{"formula": "p(2×2) asymmetric-dimer reconstruction of clean Ge(100)", "case": "F atom (bonded to C; F-C 1.37 Å; one of 4 alike) of intact adsorbed hexafluorobutadiene, adsorbed at an areal density of 0.78/nm²", "xc": "PBEsol ΔSCF on r²SCAN+rVV10 geometries", "remark": "its lab check passed, but had no case like this", "core-level F 1s binding energy (from the vacuum level of the adsorbate-free surface, calibrated to one measured line) [eV]": 691.15}
{"formula": "bare GaAs(110)", "case": "F atom (bonded to Ga of the surface) of reacted ClF3 (split into Cl (on As), F (on As) and 2 × F (on Ga)), coverage 0.74 per nm²", "xc": "PBEsol ΔSCF on r²SCAN+rVV10 geometries", "remark": "its lab check passed, but had no case like this; other products may be lower", "core-level F 1s binding energy (from the vacuum level of the adsorbate-free surface, calibrated to one measured line) [eV]": 688.78}
{"formula": "fluorinated (-111) face of monoclinic-phase HfO2 carrying 18.3 fluorine atoms per square nanometer", "case": "surface F atom (bonded to Hf; 0.5 Å below the adsorbate-free surface's top heavy atom) beside intact adsorbed dicobalt hexacarbonyl tert-butylacetylene, adsorbed at an areal density of 0.76/nm²", "xc": "r²SCAN ΔSCF on r²SCAN+rVV10 geometries", "remark": "its lab check passed, but had no case like this; the surface is metastable, as it has a lower form; a bond of the surface opens; less sure, as electrons probably drifted into a level that the hole pulls down", "core-level F 1s binding energy (from the vacuum level of the adsorbate-free surface, calibrated to one measured line) [eV]": 691.10}
{"formula": "amorphous ZrO2 between TiN(001) electrodes with 5.2 more O per nm²", "case": "added F atom (bonded to 1 Ti at 2.10 Å and 2 Zr at 2.24 to 2.29 Å; 1.9 Å into the amorphous ZrO2 from the electrode's outer plane) at F on O's site (1.9 Å into the amorphous ZrO2 from the electrode's outer plane) in a stack", "xc": "r²SCAN ΔSCF", "remark": "atoms' shifts narrowly missed their lab check; one small model of the interface; the oxide's binding energies are probably too high", "core-level F 1s binding energy (from the Fermi level, calibrated to one measured line) [eV]": 685.76}
{"formula": "SiO2/4H-SiC stack with (0001) and (000-1) interfaces", "case": "added F atom (bonded to 1 Si at 1.60 Å; 1.1 Å into the amorphous SiO2 from the interface at the Si face (0001) of 4H-SiC) at an O vacancy with added F (charge 0; spin moment 1 μB; 1.0 Å into the amorphous SiO2 from the interface at the Si face (0001) of 4H-SiC) in a stack", "xc": "r²SCAN ΔSCF on HSE06 geometries", "remark": "atoms' shifts narrowly missed their lab check; one small model of the interface; the mean of any spin-split line", "core-level F 1s binding energy (from the valence band maximum of 4H-SiC, calibrated to one measured line) [eV]": 685.94}
{"formula": "Si(100)-(2×1):F with F–Si–Si–F dimers", "case": "F atom (in CF2; bonded to C; one of 2 alike) of reacted CF2 (inserted into a surface Si-Si bond), adsorbed at an areal density of 0.85/nm²", "xc": "PBEsol ΔSCF on r²SCAN+rVV10 geometries", "remark": "other products may be lower", "core-level F 1s binding energy (from the vacuum level of the adsorbate-free surface, calibrated to one measured line) [eV]": 692.11}
{"formula": "GaN(10-10), with one F on each top Ga and one H on each top N", "case": "surface F atom (bonded to Ga, and to Mo of the adsorbate; level with the adsorbate-free surface's top heavy atom) beside reacted MoO2Cl2 (turned into Cl2FMoO2 (with F from the slab, on F and Ga)), adsorbed at an areal density of 1.01/nm²", "xc": "HSE06 ΔSCF on r²SCAN+rVV10 geometries", "remark": "its lab check passed, but had no case like this; other products may be lower", "core-level F 1s binding energy (from the vacuum level of the adsorbate-free surface, calibrated to one measured line) [eV]": 691.07}
{"formula": "bare Al(111)", "case": "F atom (bonded to W, and to Al of the surface; one of 3 alike) of intact adsorbed WF6, coverage 0.91 per nm²", "xc": "RPBE ΔSCF on r²SCAN+rVV10 geometries", "remark": "its lab check passed, but had no case like this; partly dissociated, with a bond stretched by over 18%; at best metastable, as a reacted form is lower", "core-level F 1s binding energy (from the Fermi level, calibrated to one measured line) [eV]": 685.02}
{"formula": "W(001)/orthorhombic Hf0.5Zr0.5O2/W(001) stack with 6.0 extra O atoms per nm²", "case": "added F atom (bonded to 2 Zr at 2.05 to 2.13 Å with an angle of 133°; 2.4 Å into the orthorhombic Hf0.5Zr0.5O2 from the electrode's outer plane that the polarization points towards) at F on O's site (2.4 Å into the orthorhombic Hf0.5Zr0.5O2 from the electrode's outer plane that the polarization points towards) in a stack", "xc": "PBEsol ΔSCF on r²SCAN geometries", "remark": "atoms' shifts narrowly missed their lab check; one small model of the interface; the stack has a lower, rebuilt form; the oxide's binding energies are probably too high", "core-level F 1s binding energy (from the Fermi level, calibrated to one measured line) [eV]": 685.50}
{"formula": "Al2O3-covered 4H-SiC(0001)", "case": "added F atom (bonded to 1 C at 1.48 Å and 1 Al at 2.15 Å with an angle of 112°; 0.4 Å into the amorphous Al2O3 from the interface at the C face (000-1) of 4H-SiC) at a C dangling bond (backed by three Si) with added F (charge 0; 0.4 Å into the 4H-SiC from the interface at the C face (000-1) of 4H-SiC) in a stack", "xc": "HSE06 ΔSCF", "remark": "atoms' shifts narrowly missed their lab check; one small model of the interface; includes a wider rearrangement of the stack", "core-level F 1s binding energy (from the valence band maximum of 4H-SiC, calibrated to one measured line) [eV]": 685.25}
{"formula": "adsorbate-free wurtzite-type ZnO(10-10)", "case": "F atom (bonded to Mo; F-Mo 1.85 Å) of intact adsorbed MoF6, adsorbed at an areal density of 0.75/nm²", "xc": "HSE06 ΔSCF on r²SCAN+rVV10 geometries", "remark": "its lab check passed, but had no case like this; at best metastable, as a reacted form is lower; a bond of the surface opens; less sure, as electrons probably drifted into a level that the hole pulls down", "core-level F 1s binding energy (from the vacuum level of the adsorbate-free surface, calibrated to one measured line) [eV]": 689.77}
{"formula": "low-cristobalite SiO2 (101) facet terminated by single silanols at 4.9/nm²", "case": "F atom (in F4W; bonded to W; accepting an H bond from O; one of 2 alike) of the adsorbed product of the step O-H* + O-WF5* → (O)2WF4* + HF (earlier: WF6 binds at O-H and loses F as HF), adsorbed at an areal density of 0.61/nm²", "xc": "HSE06 ΔSCF on r²SCAN+rVV10 geometries", "remark": "its lab check passed, but had no case like this; the product may have lower forms; less sure, as electrons probably drifted into a level that the hole pulls down", "core-level F 1s binding energy (from the vacuum level of the adsorbate-free surface, calibrated to one measured line) [eV]": 691.94}